Crystal  Space group  experimental value  Theory  Result
Ca₄PTaS₈  C2/m  -  SevenNet-l3i5 (machine-learned potential)  polycrystalline shear modulus in the Voigt-Reuss-Hill approximation 24.18 GPa; VRH-averaged elastic modulus E 62.93 GPa
KBiHf₂O₆  P4/mmm  -  PBE  polycrystalline shear modulus in the Voigt-Reuss-Hill approximation 83.75 GPa; VRH-averaged elastic modulus E 214.2 GPa; elastic stiffness constant C11 298.4 GPa; elastic stiffness constant C12 73.97 GPa; elastic stiffness constant C13 91.68 GPa
CuAu-ordered GaP₀.₅As₀.₅  -  -  LDA  polycrystalline shear modulus in the Voigt-Reuss-Hill approximation 48.67 GPa; VRH-averaged elastic modulus E 122.4 GPa; elastic stiffness constant C11 157.9 GPa; elastic stiffness constant C12 32.93 GPa; elastic stiffness constant C13 61.37 GPa
Ge₇Si₅  P3m1  -  SevenNet-l3i5 (machine-learned potential)  polycrystalline shear modulus in the Voigt-Reuss-Hill approximation 33.76 GPa; VRH-averaged elastic modulus E 87.14 GPa; elastic stiffness constant C11 120.3 GPa; elastic stiffness constant C12 50.66 GPa; elastic stiffness constant C13 40.64 GPa; elastic stiffness constant C33 120.3 GPa
Y₂PICl₂  Pmmm  -  PET-MAD-S 1.6 (machine-learned potential)  polycrystalline shear modulus in the Voigt-Reuss-Hill approximation 29.47 GPa; VRH-averaged elastic modulus E 74.54 GPa
CoAg  P2/m  -  MACE-MPA-0 (machine-learned potential)  polycrystalline shear modulus in the Voigt-Reuss-Hill approximation 45.28 GPa; VRH-averaged elastic modulus E 121.5 GPa; Voigt-Reuss-Hill Poisson ratio ν_VRH 0.342; longitudinal sound speed in the polycrystalline material 4.451 km s⁻¹; transverse acoustic velocity vT in polycrystalline form 2.184 km s⁻¹; θD from elastic constants 298.8 K
MnCo2NiB2  Cm  -  PET-OMat-S (machine-learned potential)  polycrystalline shear modulus in the Voigt-Reuss-Hill approximation 108.4 GPa; VRH-averaged elastic modulus E 279.7 GPa; Voigt-Reuss-Hill Poisson ratio ν_VRH 0.290; longitudinal sound speed in the polycrystalline material 6.810 km s⁻¹; transverse acoustic velocity vT in polycrystalline form 3.706 km s⁻¹; θD from elastic constants 594.5 K
ordered Si₀.₅Sn₀.₅  Pm3̄m  -  PET-MAD-S 1.6 (machine-learned potential)  polycrystalline shear modulus in the Voigt-Reuss-Hill approximation 5.20 GPa; VRH-averaged elastic modulus E 15.15 GPa; energy relative to the P3m1 phase 542.0 meV atom⁻¹; Voigt-Reuss-Hill Poisson ratio ν_VRH 0.458
Cu₄CdCaSn₂S₈  P4̄2m  -  PET-OMat-S (machine-learned potential)  polycrystalline shear modulus in the Voigt-Reuss-Hill approximation 15.79 GPa; VRH-averaged elastic modulus E 43.56 GPa; elastic stiffness constant C11 78.64 GPa; elastic stiffness constant C12 55.40 GPa; elastic stiffness constant C13 51.47 GPa; elastic stiffness constant C33 68.79 GPa
TlIn₃PAs₃  Amm2  -  GFN1-xTB (tight binding)  polycrystalline shear modulus in the Voigt-Reuss-Hill approximation 18.40 GPa; VRH-averaged elastic modulus E 49.38 GPa; Voigt-Reuss-Hill Poisson ratio ν_VRH 0.342; longitudinal sound speed in the polycrystalline material 3.603 km s⁻¹; transverse acoustic velocity vT in polycrystalline form 1.766 km s⁻¹; θD from elastic constants 193.7 K
Cu₂CdTiSe₄  I4̄2m  -  r2SCAN  polycrystalline shear modulus in the Voigt-Reuss-Hill approximation 17.14 GPa; VRH-averaged elastic modulus E 47.28 GPa; elastic stiffness constant C11 82.01 GPa; elastic stiffness constant C12 58.28 GPa; elastic stiffness constant C13 57.09 GPa
marcasite-type RuSb₂  Pnnm  -  r2SCAN  polycrystalline shear modulus in the Voigt-Reuss-Hill approximation 88.45 GPa; VRH-averaged elastic modulus E 215.3 GPa; Voigt-Reuss-Hill Poisson ratio ν_VRH 0.217; longitudinal sound speed in the polycrystalline material 5.251 km s⁻¹; transverse acoustic velocity vT in polycrystalline form 3.157 km s⁻¹
CdSnAs₂  P4̄m2  CdSnAs2 (I-42d): Young's modulus = 75 GPa, transverse speed of sound = 2.06 km/s  SevenNet-l3i5 (machine-learned potential)  polycrystalline shear modulus in the Voigt-Reuss-Hill approximation 16.42 GPa; VRH-averaged elastic modulus E 44.19 GPa; energy relative to the I4̄2d phase 7.01 meV atom⁻¹; Voigt-Reuss-Hill Poisson ratio ν_VRH 0.346; longitudinal sound speed in the polycrystalline material 3.607 km s⁻¹; transverse acoustic velocity vT in polycrystalline form 1.752 km s⁻¹
Y2ScGaN4  P2/m  -  PET-OMAD-S+D3(BJ) (machine-learned potential)  polycrystalline shear modulus in the Voigt-Reuss-Hill approximation 103.3 GPa; VRH-averaged elastic modulus E 259.9 GPa; Voigt-Reuss-Hill Poisson ratio ν_VRH 0.258; longitudinal sound speed in the polycrystalline material 7.263 km s⁻¹; transverse acoustic velocity vT in polycrystalline form 4.149 km s⁻¹; θD from elastic constants 598.7 K
KAgI2  P-3m1  -  PET-MAD-S 1.6 (machine-learned potential)  polycrystalline shear modulus in the Voigt-Reuss-Hill approximation 7.14 GPa; VRH-averaged elastic modulus E 19.28 GPa; elastic stiffness constant C11 31.00 GPa; elastic stiffness constant C12 16.23 GPa; elastic stiffness constant C13 15.30 GPa; elastic stiffness constant C33 38.75 GPa
Y₆InGaN₈  C2/m  -  PET-OMAD-S (machine-learned potential)  polycrystalline shear modulus in the Voigt-Reuss-Hill approximation 75.42 GPa; VRH-averaged elastic modulus E 196.2 GPa; Voigt-Reuss-Hill Poisson ratio ν_VRH 0.301; longitudinal sound speed in the polycrystalline material 6.426 km s⁻¹; transverse acoustic velocity vT in polycrystalline form 3.429 km s⁻¹; θD from elastic constants 479.8 K